According to DFT (PBE), A7 antimony (uniaxial strain ∥ [11$\bar{2}$0]: -2%) has a minimum optical phonon frequency ω$_{min}$ at the Γ point (imaginary modes negative) of 104.9 cm⁻¹.
According to PET-OMAD-S+D3(BJ) (machine-learned potential), ordered In$_{0.2}$Ga$_{0.8}$P in I$\bar{4}$m2, No. 119 has a minimum optical phonon frequency ω$_{min}$ at the Γ point (imaginary modes negative) of 56.82 cm⁻¹.
At the SevenNet-0 (machine-learned potential) level, YIn$_2$GaO$_6$ in R3, No. 146 shows a minimum optical phonon frequency ω$_{min}$ at the Γ point (imaginary modes negative) of 127.4 cm⁻¹.
At the PET-MAD-S 1.6 (machine-learned potential) level, InGa$_2$N$_2$As in Cm, No. 8 shows a minimum optical phonon frequency ω$_{min}$ at the Γ point (imaginary modes negative) of 96.93 cm⁻¹.
At the SevenNet-l3i5+D3(BJ) (machine-learned potential) level, AlScTa2O8 in P2 shows a minimum optical phonon frequency ω$_{min}$ at the Γ point (imaginary modes negative) of 103.6 cm⁻¹.
At the MACE-MPA-0 (machine-learned potential) level, Tl2ZnZrS4 in C2/m shows a minimum optical phonon frequency ω$_{min}$ at the Γ point (imaginary modes negative) of -53.31 cm⁻¹.
At the MEAM (force field) level, delta-titanium nitride (under biaxial strain of -1% in the (001) plane) shows a minimum optical phonon frequency ω$_{min}$ at the Γ point (imaginary modes negative) of 446.1 cm⁻¹.
At the DFT (PBEsol) level, ScInN2 in R-3m (-1.6% biaxial strain in the (0001) plane) shows a minimum optical phonon frequency ω$_{min}$ at the Γ point (imaginary modes negative) of 138.2 cm⁻¹, an ε$_∞$ (isotropic average) of 8.959 and a static refractive index n(0) averaged over directions of 2.993.